| Compound | System | Functional | Remark | Isotropic ⁶⁷Zn hyperfine coupling a [MHz] | Axial ⁶⁷Zn hyperfine coupling b (A∥ = a + 2b) [MHz] |
|---|---|---|---|---|---|
| zincite (ZnO) | Ga_Zn–N_O pair, charge +1, spin 1/2, about Cs symmetry, nucleus: Zn with 3 O at 1.93 to 1.94 Å and 1 N at 2.15 Å, 2.15 Å from the atom with the most spin | PBEsol on HSE06 geometries | the isotropic part lacks core polarization | -15.8 | 7.09 |